DFT results

1. Si(100)-(2×1), with one H on each dimer atom, etch step (*Si)2(*SiH)SiH + H2O(g) → (*Si)2(*SiH)Si(OH) + H2(g) (H2O replacing H), 1.18 nm² cell: RPBE//r2SCAN+rVV10 (remark: not checked against measurements) adsorption energy before reaction (negative if bound) 0.11 eV, energy change of reaction, separated reactants to products after desorption -0.39 eV, energy of reaction from the isolated reactants to the adsorbed products, without desorption -0.31 eV, desorption energy of the product molecule -0.08 eV
2. hydroxylated low-cristobalite SiO2(101) with 4.9 non-geminal silanols per nm², etch step (*O)3Si(OH) + FNO(g) → (*O)3SiF + OH(NO)(g) (FNO replacing OH), 1.63 nm² surface cell: rev-vdW-DF2//r2SCAN+rVV10 (remark: not checked against measurements) adsorption energy before reaction (negative if bound) -0.43 eV, energy change of reaction, separated reactants to products after desorption -0.38 eV, ΔE_rxn (separated reactants → separated products, most favourable site found) -0.47 eV, energy of reaction from the isolated reactants to the adsorbed products, without desorption -0.72 eV, desorption energy of the product molecule 0.35 eV
3. H-terminated Si0.5Ge0.5(100)-(2×1) with one H per dimer atom, etch step (*Ge)(*GeH)(*Si)Si(OH) + H2O(g) → (*GeH)(*Si)Si(OH)2 + *GeH (H2O breaking the Si-Ge back bond), silicon atom with starting bonds of 1.66 Å to oxygen, 2.36 Å to silicon and 2.40 and 2.47 Å to germanium, losing the 2.40 Å bond, 1.22 nm² simulation cell: HSE06-D3(BJ)//r2SCAN+rVV10 (remark: not checked against measurements; one random arrangement of the alloy) reactant adsorption energy (negative if bound) -0.49 eV, reaction energy ΔEr (product relative to isolated reactants) -0.05 eV, reaction energy at the most favourable site found (product relative to separated reactants) -0.10 eV